DFT results

## InGa4BAs6 (P-4m2), Al substituting for In, 1 in 4
DFT-HSE06 results
theoretical maximum bandgap in the neighbourhood of the Fermi energy: 1.050 eV
theoretical highest occupied to lowest unoccupied eigenvalue gap: 1.050 eV

## tetragonal Ca<sub>2</sub>Cu<sub>3</sub>ZnGe<sub>4</sub> (P-4m2), neutral antisite Ca on the Cu sublattice (4-fold site), 30-atom cell
BEEF-vdW results
density of states within about 0.4 eV of the Fermi energy: 0.333 states/eV per atom

## cubic Ti<sub>2</sub>WNi (Fm-3m)
DFT-PBEsol results
density of states within about 0.4 eV of the Fermi energy: 0.679 states/eV per atom

## Ca5YAg3 (Amm2)
PET-OMat-S (machine-learned potential) results
volume: 30.2 A^3/atom

## CoPt, (001)-oriented film, about 7 Å thick, with Pd for the outermost Pt
r2SCAN+SOC results
work function: 4.93 eV

## (001)-oriented orthorhombic TiTa<sub>6</sub>W<sub>5</sub> surface (Immm), 6.8 Å film
DFT-r2SCAN results
density of states within about 0.2 eV of the Fermi energy: 1.018 states/eV per atom

## monoclinic Hg<sub>6</sub>Te<sub>5</sub>Se (Pm)
DFT (LDA) results
remark: doubtful: it includes the strain energy of another functional's geometry
E<sub>form</sub>: -0.12 eV/atom

## rhombohedral Cs<sub>5</sub>CuAs<sub>2</sub> (R-3m), Ba replacing Cs (14-fold site), 1 in 20
optPBE-vdW results
remark: doubtful: the moment doesn't fit the electron count, so bands are partly filled on this k-mesh
total spin magnetic moment of the cell: 0.750 μB
highest spin moment of any atom: 0.038 μB